Computed values

Compound  Symmetry  System  Functional  Remark  Result  experiment
Zr<sub>3</sub>S<sub>2</sub>Se<sub>2</sub>Te<sub>2</sub>  C2/m, monoclinic  -  r2SCAN+D3(BJ)  -  density of states within about 0.4 eV of the Fermi energy 0.170 states/eV per atom; Γ-point frequency of the computational cell's topmost phonon branch 314.2 cm^-1  -
Zr<sub>4</sub>CN  Cmmm, orthorhombic  -  LAK  -  density of states within about 0.4 eV of the Fermi energy 0.521 states/eV per atom  -
SnHfNb<sub>2</sub>S<sub>8</sub>  P2/m, monoclinic  -  rVV10  -  density of states within about 0.4 eV of the Fermi energy 0.455 states/eV per atom  -
copper monoxide  I4<sub>1</sub>/a, tetragonal  -  DFT-LDA  -  density of states within about 0.4 eV of the Fermi energy 0.473 states/eV per atom  -
Mn<sub>8</sub>SeTe<sub>7</sub>  P3m1, trigonal  cell parameters taken from Zn<sub>8</sub>SeTe<sub>7</sub>  r2SCAN+rVV10  -  density of states within about 0.4 eV of the Fermi energy 0.335 states/eV per atom; spin polarization ratio near the Fermi energy -81.51 %; maximum spin magnetic moment on a single atom 4.512 μ_B  -
CaNbO3  R-3c  -  TASK  -  density of states within about 0.4 eV of the Fermi energy 0.313 states/eV per atom  -
Mg3Y6Al2In  Immm  -  r²SCAN  -  density of states within about 0.4 eV of the Fermi energy 0.574 states/eV per atom; Γ-point frequency of the computational cell's topmost phonon branch 253.2 cm^-1; MgY<sub>2</sub>Al–MgY<sub>2</sub>In mixing energy (Fm-3m endmembers as reference) -1.044 meV/atom  -
IrRu<sub>3</sub>  P6<sub>3</sub>/mmc, hexagonal  -  OFR2  -  density of states within about 0.4 eV of the Fermi energy 0.841 states/eV per atom; mixing enthalpy (reference states: Ru and Ir, both in space group P63/mmc) -78.16 meV/atom  -
V<sub>2</sub>FeW  P4/mmm, tetragonal  -  DFT-LDA  -  density of states within about 0.4 eV of the Fermi energy 0.907 states/eV per atom; VW–VFe mixing energy (Pm-3m endmembers as reference) 30.18 meV/atom  -
Sc6IrRuPt4  C2/m, #12  -  GGA-PBEsol  doubtful: the cells may differ in a second way, such as a distortion that only some of them made, so their differences needn't come from the stated change  density of states within about 0.4 eV of the Fermi energy 0.569 states/eV per atom; Sc<sub>3</sub>RuPt<sub>2</sub>–Sc<sub>3</sub>IrPt<sub>2</sub> mixing energy (P-3m1 endmembers as reference) 0.737 meV/atom  -
InGa<sub>5</sub>N<sub>5</sub>Sb  P3m1, trigonal  -  r²SCAN  -  density of states within about 0.4 eV of the Fermi energy 0.100 states/eV per atom  -
Sr<sub>4</sub>NiPtCu<sub>2</sub>P<sub>4</sub>  Imm2, orthorhombic  -  HSE  doubtful  density of states within about 0.4 eV of the Fermi energy 0.193 states/eV per atom  -
Mo<sub>2</sub>IrRu<sub>5</sub>Al<sub>4</sub>  I4/mmm, tetragonal  -  DFT-LDA  -  density of states within about 0.4 eV of the Fermi energy 0.488 states/eV per atom  -
CaNiC  P4<sub>2</sub>/mmc, tetragonal  -  v2-sregTM  -  density of states within about 0.4 eV of the Fermi energy 0.427 states/eV per atom  -
ScCoIr<sub>2</sub>B<sub>2</sub>  Cccm, orthorhombic  under biaxial strain of -2% in the (010) plane  r²SCAN  -  density of states within about 0.4 eV of the Fermi energy 0.393 states/eV per atom; strain energy per atom 14.34 meV/atom; average in-plane normal stress (+ tensile, − compressive) -9.910 GPa  -
WTiZr<sub>2</sub>S<sub>8</sub>  C2/m, monoclinic  -  HSE  -  density of states within about 0.4 eV of the Fermi energy 0.299 states/eV per atom  -
Co<sub>4</sub>ZrTaSi<sub>4</sub>  Cmmm, orthorhombic  -  GGA-PBEsol  -  density of states within about 0.4 eV of the Fermi energy 0.550 states/eV per atom; Hill-averaged shear modulus G<sub>H</sub> 119.3 GPa; Young's modulus E in the Hill approximation 302.4 GPa; Γ-point frequency of the computational cell's topmost phonon branch 552.0 cm^-1; Co<sub>2</sub>ZrSi<sub>2</sub>–Co<sub>2</sub>TaSi<sub>2</sub> mixing energy (I4/mmm endmembers as reference) 0.950 meV/atom; Hill-averaged Poisson ratio 0.267  -
Mg3Hf3NiPd5  Cmm2  at 4 GPa  optB88-vdW  -  density of states within about 0.4 eV of the Fermi energy 0.604 states/eV per atom  -
Rh<sub>2</sub>SnPb<sub>3</sub>  Pn-3m, cubic  -  LDA (VWN)  doubtful  density of states within about 0.4 eV of the Fermi energy 0.532 states/eV per atom  -
Zr<sub>3</sub>WSSe<sub>7</sub>  Pm, monoclinic  cell parameters taken from Mo<sub>3</sub>WSSe<sub>7</sub>  rVV10  -  density of states within about 0.4 eV of the Fermi energy 0.586 states/eV per atom  -
Ag2InO4  I41/a  -  SG4  -  density of states within about 0.4 eV of the Fermi energy 0.467 states/eV per atom  -
Ta<sub>2</sub>NbCN<sub>2</sub>  Ama2, orthorhombic  cell parameters taken from Ta<sub>2</sub>VCN<sub>2</sub>  DFT-LDA  -  density of states within about 0.4 eV of the Fermi energy 0.246 states/eV per atom  -
Mo<sub>4</sub>Ag  P-1, triclinic  -  vdW-DF2  -  density of states within about 0.4 eV of the Fermi energy 0.933 states/eV per atom  -
HfTaMn<sub>2</sub>  P4/mmm, tetragonal  -  optB88-vdW  -  density of states within about 0.4 eV of the Fermi energy 0.887 states/eV per atom; maximum spin magnetic moment on a single atom 0.002 μ_B  -
Ti<sub>2</sub>AgAl<sub>8</sub>  P4/mmm, tetragonal  -  vdW-DF3-opt2  -  density of states within about 0.4 eV of the Fermi energy 0.412 states/eV per atom  -
YLu<sub>3</sub>Co<sub>4</sub>  Cm, monoclinic  -  GGA-PBEsol  -  density of states within about 0.4 eV of the Fermi energy 1.102 states/eV per atom; Hill-averaged shear modulus G<sub>H</sub> 37.62 GPa; Young's modulus E in the Hill approximation 98.66 GPa; Γ-point frequency of the computational cell's topmost phonon branch 276.4 cm^-1; YCo–LuCo mixing energy (Cmcm endmembers as reference) 2.694 meV/atom; Hill-averaged Poisson ratio 0.311  -
Sc2HfN2  Immm  -  r²SCAN  -  density of states within about 0.4 eV of the Fermi energy 0.449 states/eV per atom; Γ-point frequency of the computational cell's topmost phonon branch 545.7 cm^-1  -
Ru  Fm-3m  -  r²SCAN  -  density of states within about 0.4 eV of the Fermi energy 1.073 states/eV per atom; Hill-averaged shear modulus G<sub>H</sub> 191.3 GPa; Young's modulus E in the Hill approximation 482.1 GPa; C<sub>11</sub> 504.1 GPa; C<sub>12</sub> 249.8 GPa; C<sub>44</sub> 251.7 GPa  Ru (P63/mmc): Young's modulus = 414 GPa (annealed); Ru (hcp, P63/mmc): shear modulus = 173 GPa (298 K, annealed)
Sc<sub>4</sub>Cu<sub>3</sub>Ag  Im-3m, cubic  -  r²SCAN  -  density of states within about 0.4 eV of the Fermi energy 0.723 states/eV per atom  -
PdTeSe  P2<sub>1</sub>/c, monoclinic  +1.6% strain along [010], no Poisson relaxation  HSE  -  density of states within about 0.4 eV of the Fermi energy 0.417 states/eV per atom  -
Ba<sub>2</sub>Ca<sub>2</sub>AgAu<sub>3</sub>Bi<sub>4</sub>  Cm, monoclinic  -  r²SCAN  -  density of states within about 0.4 eV of the Fermi energy 0.104 states/eV per atom  -
Al<sub>5</sub>N<sub>2</sub>Sb<sub>3</sub>  Imm2, orthorhombic  -  HSE  -  density of states within about 0.4 eV of the Fermi energy 0.110 states/eV per atom  -